Simulation summary

C dangling bond with three Si neighbors and an added H atom near the polar 4H-SiC/SiO₂ interface in model 4, 0.9 Å into the 4H-SiC from interface 2, the C face, (000-1), of 4H-SiC against SiO2 | r²SCAN (remark: one site in one model; shallow levels aren't counted; a lower structure may be missing) | most stable charge state from the VBM to the CBM of 4H-SiC: 0.00 e